Computed values

substitutional Cu on the Si sublattice at the B20 CoSi(001)/Ta-terminated WC-type TaN(0001) coincidence interface, 1.54 nm² of interface per solute atom, surface cell ratio 8:21, relative rotation 0°, residual TaN strain -0.5% / -1.5% | r2SCAN (remark: not checked against measurements; an idealized interface, with no sites tried inside the TaN; r2SCAN probably overstates its magnetism; the host has moments that may be an artifact; the interface was relaxed in a higher electronic state) | segregation energy from a substitutional site in bulk CoSi (negative if bound) (most stable site): -0.85 eV